DFT results

GFN1-xTB (tight binding) run on ordered Al0.5Ga0.5As (space group P3m1), superlattice with a 1 + 1 repeat finished: volume = 23 Å³/atom
HSE06@PBE run on MoTe2, two-dimensional (2D) nanosheet, 180°-twisted bilayer, Te-on-Mo stacking finished: calculated smallest direct gap = 1.464 eV
rigid-ion Morse (force field) run on ordered MgSn0.5Ge0.5O3 (space group Cm), superlattice with a 1 + 1 repeat finished: shear modulus (Hill average) = 56.36 GPa, Young's modulus (Hill average) = 147.0 GPa, highest zone-centre vibration of the computed cell = 883.4 cm⁻¹
PBEsol run on double perovskite WMnBa2O6 finished: net moment = 0.5 μB/atom
PBEsol run on BaSrZrSnO6 (space group P4mm), 1 + 1 superlattice finished: volume = 14 Å³/atom
r²SCAN+D3(BJ) run on GaSe, two-dimensional (2D) nanosheet, 2L, parallel orientation, Se eclipsing Se finished: electron affinity = 3.6 eV
r2SCAN run on IrCo (space group P-6m2), superlattice with a 3 + 3 repeat finished: net moment = 1.0 μB/atom
r2SCAN run on ordered CsTaSe1.5S1.5 (space group P3m1), superlattice with a 1 + 1 repeat finished: hole mass (harmonic mean over directions) = 0.938 m_e
MACE-MPA-0 (machine-learned potential) run on Pd3Pt2 (space group Immm) finished: energy of formation = 0.0 eV/atom
LDA run on GeC, sheet, two layers, parallel, C over C finished: electron affinity = 3.3 eV
LDA run on HfSe2, two-dimensional (2D) nanosheet, 180°-twisted bilayer, Se-on-Hf stacking (remark: doubtful) finished: electron affinity = 5.4 eV
PBE+D3(BJ) run on ordered In0.5Ga0.5S0.5Se0.5, two-dimensional (2D) nanosheet, 2L, parallel, top-layer Se over bottom-layer Ga finished: lattice constant a = 3.801 Å, mean distance to the nearest neighbour = 2.513 Å, height between the outermost atoms = 13.13 Å, spacing of the two layers' centres = 8.086 Å